Calculated properties

* tetragonal Ca2Ge2Sb (space group P4/mbm): r2SCAN+rVV10 optical reflectivity R at 450 nm 49 %, optical reflectivity R at 550 nm 57 %, optical reflectivity R at 633 nm 53 %, optical reflectivity R at 650 nm 52 %
* orthorhombic BaBiRhSb (space group Cmcm): r2SCAN+rVV10 optical reflectivity R at 450 nm 41 %, optical reflectivity R at 550 nm 48 %, optical reflectivity R at 633 nm 46 %, optical reflectivity R at 650 nm 46 %
* tetragonal CaPd7Te2 (space group I4/mmm): r2SCAN optical reflectivity R at 450 nm 48 %, optical reflectivity R at 550 nm 54 %, optical reflectivity R at 633 nm 50 %, optical reflectivity R at 650 nm 50 %
* Sc2Cu2Al (space group P4/mbm): r2SCAN optical reflectivity R at 450 nm 54 %, optical reflectivity R at 550 nm 55 %, optical reflectivity R at 633 nm 51 %, optical reflectivity R at 650 nm 53 %
* Cr2CoB2 (space group P4/mbm): r2SCAN optical reflectivity R at 450 nm 49 %, optical reflectivity R at 550 nm 55 %, optical reflectivity R at 633 nm 54 %, optical reflectivity R at 650 nm 54 %
* hexagonal CoGaNb (space group P6_3/mmc): r2SCAN optical reflectivity R at 450 nm 53 %, optical reflectivity R at 550 nm 59 %, optical reflectivity R at 633 nm 60 %, optical reflectivity R at 650 nm 60 %
* tetragonal Al2GeSc (space group I4/mmm): r2SCAN optical reflectivity R at 450 nm 64 %, optical reflectivity R at 550 nm 63 %, optical reflectivity R at 633 nm 61 %, optical reflectivity R at 650 nm 60 %
* CaY2In3 (space group P4/mmm): r2SCAN optical reflectivity R at 450 nm 63 %, optical reflectivity R at 550 nm 63 %, optical reflectivity R at 633 nm 59 %, optical reflectivity R at 650 nm 58 %
* tetragonal Ag3HfZn12 (space group P4/mmm): r2SCAN optical reflectivity R at 450 nm 71 %, optical reflectivity R at 550 nm 70 %, optical reflectivity R at 633 nm 69 %, optical reflectivity R at 650 nm 71 %
* tetragonal CuNiPt2 (space group P4/mmm): r2SCAN optical reflectivity R at 450 nm 61 %, optical reflectivity R at 550 nm 67 %, optical reflectivity R at 633 nm 68 %, optical reflectivity R at 650 nm 68 %
* Y3Os8B6 (space group Fmmm): r2SCAN optical reflectivity R at 450 nm 42 %, optical reflectivity R at 550 nm 52 %, optical reflectivity R at 633 nm 60 %, optical reflectivity R at 650 nm 60 %
* monoclinic Au2Ge7Ni4 (space group C2/m): r2SCAN optical reflectivity R at 450 nm 59 %, optical reflectivity R at 550 nm 60 %, optical reflectivity R at 633 nm 61 %, optical reflectivity R at 650 nm 61 %
* SrNiIn (space group Pnma): r2SCAN optical reflectivity R at 450 nm 53 %, optical reflectivity R at 550 nm 57 %, optical reflectivity R at 633 nm 54 %, optical reflectivity R at 650 nm 55 %
* hexagonal GeIr3Y2 (space group P6_3/mmc): r2SCAN optical reflectivity R at 450 nm 55 %, optical reflectivity R at 550 nm 50 %, optical reflectivity R at 633 nm 48 %, optical reflectivity R at 650 nm 49 %
* Au5Al2Sn2 (space group P-1): r2SCAN optical reflectivity R at 450 nm 67 %, optical reflectivity R at 550 nm 69 %, optical reflectivity R at 633 nm 71 %, optical reflectivity R at 650 nm 72 %
* orthorhombic Al2Bi2Sc5 (space group Cmce): r2SCAN optical reflectivity R at 450 nm 39 %, optical reflectivity R at 550 nm 39 %, optical reflectivity R at 633 nm 43 %, optical reflectivity R at 650 nm 44 %
* trigonal Mo3V2W4 (space group P-3m1): r2SCAN optical reflectivity R at 450 nm 56 %, optical reflectivity R at 550 nm 56 %, optical reflectivity R at 633 nm 59 %, optical reflectivity R at 650 nm 60 %
* tetragonal CuRh2Ti3 (space group P4/mmm): r2SCAN optical reflectivity R at 450 nm 43 %, optical reflectivity R at 550 nm 40 %, optical reflectivity R at 633 nm 51 %, optical reflectivity R at 650 nm 53 %
* tetragonal AsCu2SbSr (space group P4/nmm): r2SCAN optical reflectivity R at 450 nm 39 %, optical reflectivity R at 550 nm 30 %, optical reflectivity R at 633 nm 33 %, optical reflectivity R at 650 nm 37 %
* orthorhombic Ga2HfZn2 (space group Cmcm): r2SCAN optical reflectivity R at 450 nm 54 %, optical reflectivity R at 550 nm 54 %, optical reflectivity R at 633 nm 55 %, optical reflectivity R at 650 nm 55 %
* hexagonal ordered YTe0.25Se0.75 (space group P6_3/mmc): r2SCAN+rVV10 optical reflectivity R at 450 nm 19 %, optical reflectivity R at 550 nm 57 %, optical reflectivity R at 633 nm 73 %, optical reflectivity R at 650 nm 75 %
* Sc6Rh5Ir (space group Cmmm): r2SCAN optical reflectivity R at 450 nm 29 %, optical reflectivity R at 550 nm 46 %, optical reflectivity R at 633 nm 60 %, optical reflectivity R at 650 nm 62 %
* orthorhombic AgAuO4Pt (space group Imma): r2SCAN optical reflectivity R at 450 nm 33 %, optical reflectivity R at 550 nm 26 %, optical reflectivity R at 633 nm 25 %, optical reflectivity R at 650 nm 27 %
* Ru2AlSn (space group P4/mmm): r2SCAN optical reflectivity R at 450 nm 44 %, optical reflectivity R at 550 nm 42 %, optical reflectivity R at 633 nm 38 %, optical reflectivity R at 650 nm 37 %